DFT results

At the hybrid DFT (HSE06) level, the (11-20) facet of HfTiN₂ (No. 166) (7.7 Å thick layer) (remark: doubtful: it includes the strain energy of another functional's geometry) shows a surface energy of 2.87 J/m2.
According to PET-OMat-S (machine-learned potential), the (100) surface of CoPt2Cu (I4/mmm) (5.7 Å film) has a surface energy of 1.98 J/m2.
According to DFT (r2SCAN), the (110) facet of Fe₂CoPd₃ (No. 123) (7.5 Å thick layer) has a surface energy of 1.89 J/m2.
At the hybrid DFT (HSE06) level, the (10-10) facet of Zr₆RuIn (No. 148) (4.7 Å thick layer) (remark: doubtful: it includes the strain energy of another functional's geometry) shows a surface energy of 1.52 J/m2.
At the HISS level, the (100) facet of Ga₄AlSb₅ (No. 82) (9.7 Å thick layer) (remark: doubtful: it includes the strain energy of another functional's geometry) shows a surface energy of 0.89 J/m2.
According to HSEsol, the (001) surface of PdAu4Ag4 (I4/mmm) (6.0 Å film) (remark: doubtful: it includes the strain energy of another functional's geometry) has a surface energy of 1.23 J/m2.
At the DFT (r2SCAN) level, the (100) facet of Mg₂AgGaSe₄ (No. 121) (6.0 Å thick layer) shows a surface energy of 0.72 J/m2.
At the PET-OMAD-S (machine-learned potential) level, the (10-10) facet of IrAl₂ (No. 189) (12.3 Å thick layer) shows a surface energy of 1.90 J/m2.
At the SevenNet-l3i5 (machine-learned potential) level, the (110) surface of Hf4CoAg (P4/mmm) (8.9 Å film) shows a surface energy of 1.47 J/m2.
According to WC, the (100) surface of Pd4Cu5 (I4/mmm) (8.0 Å film) has a surface energy of 2.12 J/m2.
At the SevenNet-l3i5 (machine-learned potential) level, the (11-20) facet of YNi₄GaAl₂ (No. 166) (8.0 Å thick layer) shows a surface energy of 1.31 J/m2.
According to hybrid DFT (HSE06), the (101) facet of Hf₄MoGe₃ (No. 140) (4.7 Å thick layer) (remark: doubtful: it includes the strain energy of another functional's geometry) has a surface energy of 1.87 J/m2.
At the HISS level, the (11-20) surface of MgZrSe2 (P63/mmc) (9.3 Å film) (remark: doubtful: it includes the strain energy of another functional's geometry) shows a surface energy of 1.12 J/m2.
According to r²SCAN+SOC, the (110) facet of LaYInGa (No. 99) (13.0 Å thick layer) has a surface energy of 0.95 J/m2.
According to DFT (PBEsol), the (001) facet of Te (No. 221) (9.7 Å thick layer) has a surface energy of 0.23 J/m2.
According to DFT (r2SCAN), the (0001) surface of Mg7In2 (P-31m) (7.8 Å film) has a surface energy of 0.62 J/m2.
At the PET-OMat-S (machine-learned potential) level, the (110) facet of GaInAs₂ (No. 26) (10.7 Å thick layer) shows a surface energy of 0.41 J/m2.
At the DFT (r2SCAN) level, the (100) surface of Hf2TaSi2 (P4/mbm) (6.8 Å film) shows a surface energy of 2.79 J/m2.
At the DFT-LDA level, the (110) surface of Au5AgZn4 (P4/mmm) (6.4 Å film) (remark: doubtful: it includes the strain energy of another functional's geometry) shows a surface energy of 1.63 J/m2.
At the EAM (force field) level, the (110) facet of ZrTi₄Co (No. 123) (4.2 Å thick layer) shows a surface energy of 1.53 J/m2.
At the PET-OMAD-S (machine-learned potential) level, the (110) facet of Ti₃Sn (No. 63) (15.0 Å thick layer) shows a surface energy of 1.57 J/m2.
At the r²SCAN+rVV10 level, the (10-10) facet of Sc₃GaO (No. 194) (10.5 Å thick layer) shows a surface energy of 1.51 J/m2.
According to r²SCAN+rVV10, the (100) facet of MnAuO₃ (No. 11) (8.9 Å thick layer) (remark: not the ground state; doubtful: it includes the strain energy of another functional's geometry) has a surface energy of 1.38 J/m2.
According to DFT (PBEsol), the (010) facet of Y₆Bi₃TeSe₂ (No. 12) (12.8 Å thick layer) has a surface energy of 1.03 J/m2.
According to r²SCAN+SOC, the (001) facet of LaAu₄ (No. 139) (7.2 Å thick layer) has a surface energy of 0.86 J/m2.
At the r²SCAN+rVV10 level, the (11-20) facet of rhombohedral In₂O₃ (11.0 Å thick layer) shows a surface energy of 1.74 J/m2.
At the PET-OMAD-S (machine-learned potential) level, the (100) facet of HfCuSi₂ (No. 129) (9.1 Å thick layer) shows a surface energy of 2.07 J/m2.
At the DFT-LDA level, the (100) facet of Sr₂Sc₂Bi₂S (No. 139) (7.3 Å thick layer) (remark: doubtful: it includes the strain energy of another functional's geometry) shows a surface energy of 0.87 J/m2.
At the DFT (PBEsol) level, the (10-10) surface of NiAs-type BaO (P63/mmc) (6.5 Å film) shows a surface energy of 0.60 J/m2.
According to AM05, the (111) facet of Pd₂P (No. 225) (13.0 Å thick layer) (remark: doubtful: it includes the strain energy of another functional's geometry) has a surface energy of 0.91 J/m2.
At the SOGGA level, the (0001) facet of Pd₃Ag (No. 194) (4.6 Å thick layer) shows a surface energy of 1.55 J/m2.
According to MACE-MPA-0+D3(BJ) (machine-learned potential), the (100) surface of Rb3AuSn4 (Pmmn) (17.7 Å film) has a surface energy of 0.34 J/m2.